crystal, space group, system, theory, result
CdAl4SbAs3Se, Pm, +2.25% biaxial strain in the (100) plane, HSE06 hybrid DFT, longest distance from Cd to its first shell of neighbours 2.792 Å; strain normal to the (100) plane -1.303 %
Cd4Pb6S5Se4Te, Pm, -3% uniaxial strain along [100], HSE06 hybrid DFT, longest distance from Cd to its first shell of neighbours 3.010 Å
CdSSeSn, P2/m, -0.8% biaxial strain in the (001) plane, r2SCAN meta-GGA, longest distance from Cd to its first shell of neighbours 2.846 Å; strain normal to the (001) plane 0.816 %
CdHgTe4Zn2, Cm, -0.5% biaxial strain in the (001) plane, r2SCAN meta-GGA, longest distance from Cd to its first shell of neighbours 2.818 Å; strain normal to the (001) plane 0.527 %
Ag2CdZn3Ga2S8, P1, +1.5% uniaxial strain along [010], r2SCAN meta-GGA, longest distance from Cd to its first shell of neighbours 2.544 Å; mean transverse strain -0.479 %